DFT results

1. Cs2BaSn2S4 (space group C2/m), (010) slab, 4.1 Å thin film: HSE06 surface energy per unit area 0.19 J/m²
2. delafossite AgAlO2 (space group R-3m), Au substituting for Ag, 1 in 7: r2SCAN energy of substitution 0.16 eV
3. Ni2CuAl (space group Pmmm), (110) slab, 4.1 Å thin film: optPBE-vdW electron work function 4.83 eV
4. La2Pd3InSi4 (space group P-4m2), neutral Pd-on-La antisite, pure-element reservoirs, 30-atom supercell: PBEsol E_f 3.91 eV
5. HfPdAgAl (space group F-43m), Sn on the Al site, site fraction 1/8: r2SCAN cell parameter a 6.490 angstrom, doped-site bond distance d_avg, averaged over the 8 nearest neighbours 2.907 angstrom, atomic volume change ΔΩ/Ω0 1.098 %
6. Ba2SrAg6 (space group P6/mmm): PBEsol formation enthalpy -0.24 eV/atom
7. LuCo2Ge2 (space group I4/mmm): PBEsol atomic volume 14.8 Å3/atom
8. WMoPt2 (space group Pm): PBEsol density of states within about 0.4 eV of the Fermi energy 0.766 states/eV per atom